Computed values

L12 Ni3Fe (space group No. 221), Ge(Fe) center, substitution level 1/8 / r2SCAN+rVV10 / density of states within about 0.4 eV of the Fermi energy 0.600 states/eV per atom / spin polarization near the Fermi level -52.55 % / total spin magnetic moment of the cell 37.98 μ_B / largest atomic spin magnetic moment 3.204 μ_B
orthorhombic platinum monosilicide (space group No. 62) / HSE06 / density of states within about 0.4 eV of the Fermi energy 0.188 states/eV per atom
1T-TiSe2 (space group P-3m1) / r2SCAN+D3(BJ) / density of states within about 0.4 eV of the Fermi energy 0.301 states/eV per atom
ordered SrSi0.25Ge0.75 (space group No. 25), Ga(Ge) center (site 1 of 3), substitution level 1/12 / SG4 / density of states within about 0.4 eV of the Fermi energy 0.414 states/eV per atom
PdNb2S6 (space group No. 12), Ti(Nb) center, substitution level 1/6 / TM / density of states within about 0.4 eV of the Fermi energy 0.204 states/eV per atom
Sr3Zn3Al (space group P-1), neutral Sr vacancy (15-fold site), 28-atom cell / r2SCAN / density of states within about 0.4 eV of the Fermi energy 0.631 states/eV per atom
In6Sn (space group No. 148), Cd(Sn) center, substitution level 1/5 / r2SCAN-L / density of states within about 0.4 eV of the Fermi energy 0.513 states/eV per atom
ordered Mg2.5Zn0.5In (space group No. 12), V(In)^0 center, simulation box of 32 atoms / HSE06 / density of states within about 0.4 eV of the Fermi energy 0.356 states/eV per atom
In2GaAsSb2 (space group F222) / PBEsol / density of states within about 0.4 eV of the Fermi energy 0.428 states/eV per atom
TaMn4Ru (space group No. 216) / r2SCAN (remark: doubtful: the average over energy may be far from the value at the Fermi level itself, and can even change the other way) / density of states within about 0.4 eV of the Fermi energy 1.115 states/eV per atom
MnAl (manganese aluminum) (space group No. 123), Hf(Mn) center, substitution level 1/16 / PBEsol / density of states within about 0.4 eV of the Fermi energy 0.624 states/eV per atom / spin polarization near the Fermi level -29.63 % / total spin magnetic moment of the cell 33.62 μ_B / largest atomic spin magnetic moment 2.548 μ_B
Co2AgS4 (space group No. 141), Se(S) center, substitution level 1/16 / HSE06 / density of states within about 0.4 eV of the Fermi energy 0.323 states/eV per atom
LaSnO (space group No. 129), C(O) center, substitution level 1/8 / HSE06 / density of states within about 0.4 eV of the Fermi energy 0.311 states/eV per atom
Ta2NbC3 (space group No. 164), V(C)^0 center (site 3 of 3), simulation box of 48 atoms / optB88-vdW / density of states within about 0.4 eV of the Fermi energy 0.344 states/eV per atom
Ti2VAu (space group No. 123), Cd(Au) center, substitution level 1/8 / r2SCAN / density of states within about 0.4 eV of the Fermi energy 1.124 states/eV per atom
B20 PtAl, In(Pt) center, substitution level 1/16 / TASK / density of states within about 0.4 eV of the Fermi energy 0.177 states/eV per atom
HfFePd6 (space group No. 194) / r2SCAN / density of states within about 0.4 eV of the Fermi energy 0.448 states/eV per atom / spin polarization near the Fermi level -23.82 % / largest atomic spin magnetic moment 3.666 μ_B
V2TiMoS8 (space group Pmm2) / r2SCAN / density of states within about 0.4 eV of the Fermi energy 0.378 states/eV per atom / spin polarization near the Fermi level 22.11 % / largest atomic spin magnetic moment 0.886 μ_B
SrCuTeO6 (space group No. 149), O(i)^0 center, simulation box of 27 atoms / PBEsol / density of states within about 0.4 eV of the Fermi energy 0.361 states/eV per atom / spin polarization near the Fermi level 9.04 % / total spin magnetic moment of the cell 1.531 μ_B / largest atomic spin magnetic moment 0.468 μ_B
V5Mo3 (space group No. 123), Nb(Mo) center (site 2 of 2), substitution level 1/12 / HSE06 / density of states within about 0.4 eV of the Fermi energy 0.930 states/eV per atom
CoNiGe (space group Pmc21), neutral Ni vacancy (next to 4 Co, 5 Ge and 4 Ni), 24-atom cell / PBEsol / density of states within about 0.4 eV of the Fermi energy 0.865 states/eV per atom
Hf2AuN (space group No. 194) / PBEsol / density of states within about 0.4 eV of the Fermi energy 0.470 states/eV per atom
IrPdNi2Si2 (space group No. 99) / HSE06 / density of states within about 0.4 eV of the Fermi energy 0.244 states/eV per atom
NbMo2Pt4Al4 (space group No. 8), V(Mo)^0 center (next to 6 Al and 6 Pt), simulation box of 33 atoms / HSEsol (remark: doubtful: the average over energy may be far from the value at the Fermi level itself, and can even change the other way) / density of states within about 0.4 eV of the Fermi energy 0.340 states/eV per atom
Ca2RhIn8 (space group No. 123), V(In)^0 center (site 1 of 3), simulation box of 33 atoms / PBEsol / density of states within about 0.4 eV of the Fermi energy 0.433 states/eV per atom
HfTaC2 (space group R-3m), Ti substituting for Hf, 1 in 7 / r2SCAN / density of states within about 0.4 eV of the Fermi energy 0.263 states/eV per atom
Fe5Co2Ni (space group Pm), neutral Ni vacancy, 32-atom cell / r2SCAN+rVV10 / density of states within about 0.4 eV of the Fermi energy 0.609 states/eV per atom / spin polarization near the Fermi level -57.68 % / total spin magnetic moment of the cell 72.64 μ_B / largest atomic spin magnetic moment 2.958 μ_B
Ta2Nb4As3P3 (space group Cm), neutral P-on-As antisite (next to 2 Nb and 4 Ta), 36-atom cell / PBEsol / density of states within about 0.4 eV of the Fermi energy 0.248 states/eV per atom
full-Heusler HfNi2Sn (space group No. 225) / r2SCAN+SOC / density of states within about 0.4 eV of the Fermi energy 0.490 states/eV per atom
Ti11MoSe16 (space group Pm) / HSEsol / density of states within about 0.4 eV of the Fermi energy 0.386 states/eV per atom
Yb5Sn3 (space group No. 140), C(i)^0 center, simulation box of 32 atoms / r2SCAN (remark: doubtful) / density of states within about 0.4 eV of the Fermi energy 8.114 states/eV per atom
La3SnO2 (space group No. 139), C(i)^0 center, simulation box of 30 atoms / HSE06 / density of states within about 0.4 eV of the Fermi energy 0.239 states/eV per atom